{"formula": "Zn3BeSe4", "sg": "I-42m", "case": "Li incorporated on the Zn sublattice, Wyckoff position 2a at (0, 0, 0), chemical potentials most favourable to the defect", "xc": "r2SCAN with HSE06 band edges", "formation energy ΔEf with the Fermi level at the center of the bandgap [eV]": -0.32}
{"formula": "C8H24F6N7NiP", "sg": "P-1", "case": "(010) surface, ending in 2 H over H and C3H", "xc": "r2SCAN+rVV10", "outward displacement of the outermost H atoms relative to the slab centre [Å]": 0.00}
{"formula": "Bi", "sg": "C2/m", "case": "dilute La solute", "xc": "r2SCAN+rVV10", "remark": "it replaces Bi", "E_sol relative to the pure solute element [eV]": -1.77, "volume change [Å³ per solute atom]": 7.7}
{"formula": "two-layer pseudowollastonite (CaSiO3)", "case": "N incorporated on the O sublattice, Wyckoff position 8f (0.11, 0.31, 0.75), at the chemical potential limit most favorable to the defect", "xc": "r2SCAN with HSE06 band edges", "remark": "further charges may be stable", "defect formation energy ΔHD,q (q = 0, EF = EV) [eV]": 2.44, "defect formation energy ΔHD,q (q = -1, EF = EV) [eV]": 4.71}